At the HSE06-D3//r²SCAN+rVV10 level, WF6 adsorbed on amorphous Si3N4 (F: 4.3 nm⁻², NH: 4.3 nm⁻²) (coverage 0.86 per nm², reacted: split into WF5 (on N) and F (on Si), 1 W-F bond opened) (remark: not checked against measurements; one small patch, and a learned potential made the glass; the surface is metastable, as it has a lower form; other products may be lower) shows a ΔE_ads, reactive, from the gas phase (exothermic < 0) of -1.06 eV.
According to r²SCAN+rVV10, a free-standing (101) film of 8 cation layers cut from non-polar orthorhombic (Pbcn) Hf0.5Zr0.5O2 (indexed on a 4.9 × 5.7 × 5.2 Å cell, Hf and Zr in alternate planes, with 2 H2O taken up on each face per 41 Å² cell) (remark: not checked against measurements; it may have no barrier to the lower form; sensitive to the arrangement of H; only metastable) has a mean d(cation–OH) for OH bonded to 3 cations on the face with lower E_vac of 2.30 angstrom and an average partial charge (Bader) on OH attached to 3 cations on the face where the vacuum level is lower of -0.70 e.
At the ωB97M-V/SMD//B3LYP-D4 level, the aqueous AlCl2(H2O)-NH2 + HCl reaction (Al–N cleavage, AlN cluster model) (via initial addition of the incoming ligand to the metal, 1 M etchant as a preformed complex, 3 added explicit waters) (remark: this method missed its lab check; the metal has fewer neighbors than in many solids, so may react far more easily than its film; the metal may hold too few waters; ωB97M-V's barriers on metals are below measured ones) shows a gas-phase electronic contribution to ΔG‡ at 25 °C of 120.8 kJ/mol, a continuum solvation component of the Gibbs free energy barrier at 25 °C of -30.0 kJ/mol, a zero-point correction to the Gibbs free energy barrier at 25 °C of -6.5 kJ/mol, a ΔH‡_thermal (25 °C, excl. ZPE) of 1.6 kJ/mol and an entropic contribution (−TΔS‡) to the Gibbs free energy of activation at 25 °C of -2.1 kJ/mol.
At the r²SCAN+rVV10 level, a 4-cation-layer (0001) free-standing slab of La2O3 in the hexagonal P-3m1 phase (Miller indices referred to a 3.9 × 3.9 × 6.1 Å cell, 2×2 surface cell, 3 HF adsorbed per 53 Å² cell on each surface) (remark: not checked against measurements; the film left that phase as it relaxed, and what it became depends on the search; the phase may yet survive in DFT) shows a mean metal–ligand bond length of surface OH species attached to 3 metal centres of 2.65 angstrom and an average Bader charge of surface OH bonded to 3 cations of -0.78 e.
At the r²SCAN-D4//ωB97X-D3(BJ) level, the product complex of the gas-phase reaction HfCp2Cl2 + Si(OSiH3)3 → HfCp2Cl + SiCl(OSiH3)3 (doublet; second reactant: a molecular model of an E′ centre, which is a threefold Si with an unpaired electron; surface modeled: silica) (remark: not checked against measurements; strong spin-orbit coupling is left out) shows a ΔH(298 K) relative to separated reactants of -63.4 kJ/mol.
At the harmonic transition-state theory on RPBE//rev-vdW-DF2 level, the reaction O3* → O2* + O* on Rh(211) precovered with 1.7 (Cp) per nm² (1.78 nm² cell) (remark: it may split as it lands; the search may have missed a lower arrangement of the layer; no saddle was found on the path) shows a log10 of the reverse rate constant in s⁻¹ at 300 °C, per site at unit coverages of -9.7.
At the r²SCAN+rVV10 level, the reaction Sn(CF3COO)3* + F* → Sn vacancy + SnF(CF3COO)3(g) at a top Sn atom (originally bonded to 6 F) on SnF4(001) slab (periodic surface cell, 1.65 nm² in area) (remark: not checked against measurements; a state may be metastable) shows a desorption energy (E_des) of the etch product of 3.47 eV.
According to HSE06, a Mg dopant on a Si site complexed with a Ti dopant on a Si site in 4H-SiC in P63mc (on two quasi-cubic Si lattice sites, total spin moment 1 μB in the -1 charge state and 0 μB in the -2 charge state) (remark: such energies were too low in their lab check) has a vertical optical emission energy, conduction band to defect, charge -1 before capture of 1.63 eV, a vertical optical ionization energy, electron to the conduction band, initial charge state -2 of 2.37 eV, a vertical emission energy for radiative hole capture at charge state -2 of 0.77 eV and a vertical photoionization energy for hole emission from charge state -1 of 1.51 eV.
At the DD-r²SCAN level, a missing Si atom complexed with the H interstitial in α-quartz SiO2 in P3221 (magnetic moment 1 μB in charge state 0 and 0 μB in charge state -1, metastable configuration in charge states 0 and -1) (remark: such barriers missed their lab check, and real ones can be far lower) shows an activation barrier for capture of an electron at charge 0, Marcus model of 2.38 eV and a Marcus barrier for hole capture in charge state -1 of 1.47 eV.
At the r2SCAN level, a Si dangling bond back-bonded to two Si atoms and one O atom near the interface of a Si(001)/SiO2/La-doped HfO2 stack (0.5 Å into the Si from interface 1, the upper (001) face of Si against SiO2, total charge +1, reaction: Si-H → bare Si + H in a nearby bond) (remark: one path at one site in one model; the same calculation in HSE06 missed its lab check) shows a transition-state total energy relative to the neutral passivated site plus a hole at the Si valence-band top of 2.64 eV and a final-state energy relative to the neutral passivated site and a hole at the Si valence-band maximum of 2.09 eV.
According to r2SCAN, a Mg dopant on a Zr site complexed with a Ti dopant on a Zr site in monoclinic ZrO2 (defect charge of 0) has a net Bader charge of one oxygen atom located 3.0 Å from the centre of the defect of -0.78 e, a net Bader charge of one oxygen atom located 3.2 Å from the centre of the defect of -1.31 e, a net Bader charge of one oxygen atom located 3.3 Å from the centre of the defect of -1.34 e, a net Bader charge of one oxygen atom located 3.6 Å from the centre of the defect of -1.33 e, a net Bader charge of one zirconium atom located 3.8 Å from the centre of the defect of 2.66 e and a net Bader charge of one oxygen atom located 3.8 Å from the centre of the defect of -1.36 e.
According to r²SCAN-D4/SMD//B3LYP-D4 with 12 explicit outer waters, the binding of neutral C5H8O2 to [Ru(OH)4(H2O)2] in water yielding [Ru(C5H7O2)(OH)3(H2O)] and 2 H2O (ligand, in any protonation state: acetylacetonate) (remark: not checked against measurements, and ωB97M-V/SMD's mean absolute error on binding constants is 2.5 log units) has a decimal logarithm of the equilibrium constant K at 25 °C of 9.5.
At the PBEsol on rescaled r²SCAN geometries level, an isolated 0.44 nm thick (100) slab of TaN in Fm-3m (2-layer slab at 300 K, current in the [011] direction) (remark: not checked against measurements) shows a Sharvin conductance per unit width with EF shifted by -0.2 eV of 9.72 G₀/nm, a Sharvin conductance per unit width with EF shifted by -0.1 eV of 10.0 G₀/nm, a Sharvin conductance per unit width with EF shifted by +0.1 eV of 10.7 G₀/nm and a Sharvin conductance per unit width with EF shifted by +0.2 eV of 10.9 G₀/nm.
At the r²SCAN on HSE06 geometries level, Mg on a lattice site complexed with a vacancy in diamond (C) (charge +1, spin 3/2, about C2h symmetry, nucleus: C with 4 C at 1.54 to 1.56 Å, 4.46 Å from the atom with the most spin, mean of 8 alike) (remark: a state with opposed spins is lower; the ground state is unsure; in a test radical the isotropic part was over 25% off the all-electron value) shows an A_iso(¹³C) of 6.03 MHz and a dipolar ¹³C hyperfine coupling constant T (A∥ = a_iso + 2T) of 0.98 MHz.
At the r²SCAN on r²SCAN+rVV10 geometries level, a Hf atom (in Cl3Hf; bonded to 3 Cl, and to 2 O of the surface) of reacted HfCl4 (split into Cl3HHfO (with OH from the slab, on O) and Cl (on Ge)) on Ge(100)-(2×1), with one OH and one H on each dimer, and every OH on the same side of the row (coverage 0.78 per nm²) (remark: other products may be lower) shows a Bader effective charge of hafnium in the ground state of 2.46 e.
At the LAK on r²SCAN geometries level, O-doped Si3Ge (P-4m2, 6.25% of Ge sites substituted, 7.5×10²⁰ cm⁻³) (ordered alloy, periodic array of neutral dopants, at the undoped r2SCAN lattice, site symmetry mm2, no spin-orbit coupling) (remark: not checked against measurements) shows a theoretical forbidden energy gap of the dopant-free host of 0.929 eV.